Computed values

DFT (r2SCAN) gives Cs1 F4 Mn1 (P4/n) (remark: the magnetic order is undecided) a net magnetization of 0.67 Bohr magnetons per atom.

DFT (r2SCAN) predicts that Al2 Ni1 Yb1 (Cmcm) (remark: the magnetic order is undecided) has a net magnetization of 0.00 Bohr magnetons per atom.